DFT results

Q: What does HSE06 give for SnSr4N4 in No. 2?
A: The net spin moment is 0.00 μB per atom.

Task: estimate the r2SCAN+rVV10 result for In3Ba9O2 in No. 164 (remark: the magnetic order is undecided).
Answer: net spin moment 0.02 μB per atom